* YbMn₂Si₂ (I4/mmm): DFT-r2SCAN bare Drude plasma energy 1.94 eV, lowest plasmon excitation energy 16.46 eV, solar absorptance of an opaque sample 52 %, T_vis of a 10 nm film 20 %, hyperbolic bandwidth 0.00 eV, mean ε2 over 800–2500 nm (interband only, no Drude term) 20
* Bi2Te3 (Pnma): r²SCAN+rVV10 in-plane effective electron mass m*e,∥ 0.29 mₑ, electron DOS mass mde 0.74 mₑ, electron effective density of states (Nc) at 300 K 1.6e+19 cm⁻³, energy offset of the second conduction band from the first 0.00 eV, hole effective mass 0.78 mₑ, in-plane hole effective mass 0.71 mₑ; vs expt.: Bi2Te3 (R-3m): hole mass = 0.21 m_e (300 K)
* Ni₅CuGe₂ (Pbam): DFT-r2SCAN hyperbolic bandwidth 0.00 eV, mean ε2 over 800–2500 nm (interband only, no Drude term) 48
* K₄Np₃VTe₈ (R3̄m): r²SCAN+rVV10 heat of formation -1.25 eV per atom
* K2MgH4 (I4/mmm): GW (G0W0@r²SCAN) calculated band gap 6.07 eV
* Ru₂IrO₆ (P321): DFT-r2SCAN resistivity–mean free path product along the worst axis 76.9 ×10⁻¹⁶ Ω m², spin polarization of the current -16 %
* Y₃Rh₈Pd (R3m): DFT-r2SCAN resistivity–mean free path product along the worst axis 14.0 ×10⁻¹⁶ Ω m², spin polarization of the current 15 %
* K2Ce2PuS6 (C2/m): r²SCAN+rVV10 free-carrier plasma frequency 0.17 eV, root-mean-square Fermi velocity 0.14 ×10⁵ m/s, electrical resistivity times electron MFP 261 ×10⁻¹⁶ Ω m², lowest plasma frequency ωp 0.03 eV, maximum plasma energy ħω_p 0.23 eV, ρ0λ along the best axis 143 ×10⁻¹⁶ Ω m²
* La2ZnSn2 (C2/m): DFT-HSE06 calculated band gap 0.00 eV
* spinel cadmium indium selenide: r²SCAN+rVV10 elastic stiffness constant C11 74.3 GPa, elastic stiffness constant C12 58.0 GPa, elastic stiffness constant C44 32.1 GPa
* BaCu5ZnP2 (P4/mmm): DFT-r2SCAN σ_abs/V for a small spherical nanoparticle in water at λ = 400–700 nm 18 μm²/μm³, σ_abs/V for a small spherical nanoparticle in water at λ = 700–1350 nm 8.9 μm²/μm³
* Li₃NiFe₃O₈ (R3̄m): DFT-HSE06 maximum magnitude of the atomic-sphere moment μ(Fe) 4.03 Bohr magnetons, maximum magnitude of the atomic-sphere moment μ(O) 0.33 Bohr magnetons